Simulation summary

At the r2SCAN level, BaTb2O4 (space group P21/m) (remark: 4f levels left out) shows a calculated band gap of 3.63 eV. According to HSE06, RbTlTi₂O₅ (space group Cm, #8) has a calculated band gap of 4.08 eV. At the r2SCAN level, ScTiC₂ (space group I4₁/amd, #141) shows a volume per atom of 11.3 A^3/atom. At the r²SCAN+rVV10 level, a (010)-oriented surface of LiLaCu₂Se₃ (space group Pnma, #62) shows an ionization potential of 5.50 eV. According to r²SCAN+rVV10, a (011)-oriented surface of Y₃NTe₃ (space group P2₁/c, #14) has a surface energy σ of 0.79 J/m^2. According to r2SCAN, Lu2PtGe6 (space group Cmce) has a bulk modulus K of 104 GPa. According to HSE06+D3, Hg2(BF4)F3 (space group R-3) has a calculated band gap of 3.64 eV. According to PBEsol, WPtAg (space group P4/nmm, #129) has a heat of formation of -0.13 eV/atom. At the r2SCAN level, a (130)-oriented surface of BiMg₆RhSn₁₀O₃₀ (space group Cm, #8) shows a surface energy σ of 0.89 J/m^2. At the r2SCAN level, Au5Al6O12 (space group Amm2) shows a shear modulus G of 77 GPa and a modulus of elasticity of 202 GPa. At the r²SCAN+rVV10 level, La₂Bi₃RhTe₉ (space group P31m, #157) shows a bulk modulus K of 30 GPa. According to r2SCAN, CsBa₃Ge₄ (space group Pmmn, #59) has a magnetization M of 0.00 μB/atom. According to r2SCAN, Lu₁₅In₄HfN₂₀H (space group R3m, #160) has a ρ_calc of 11.22 g/cm3, a cohesive energy (E_coh) of 5.92 eV/atom and a DOS at the Fermi level of 0.072 per eV per atom. According to a search for hops corrected in HSE06 (with a learned potential, which alone relaxed some or all structures), Ca₇Sc₂O₁₀ (space group P-1, #2) (ion: Cu, by: interstitial, directions: 1) has a copper interstitial migration energy along the most favorable pathway (HSE06) of 4.28 eV. At the r2SCAN level, Y₆Cu₁₆Al₇ (space group Fm-3m, #225) (remark: the magnetic order is undecided) shows a magnetization M of 0.03 μB/atom. At the r2SCAN level, CsNiCuP₂ (space group I-4m2, #119) shows a magnetization M of 0.00 μB/atom.